Simulation summary

crystal; symmetry; case; method; V/N [Å^3/atom]
TiNbC; P-3m1; P-3m1 order with 12% unlike pairs; r²SCAN; 14
LaFCl2; No. 160; +1.5% uniaxial strain along [1-100]; PET-MAD-S 1.6+D3(BJ) (machine-learned potential); 23